First-principles data

Compound; Space group; Case; Theory; E_vac − EF [eV]
Cu2Pt; P-3m1; (11-20) surface, 4.0 Å film; r2SCAN; 4.84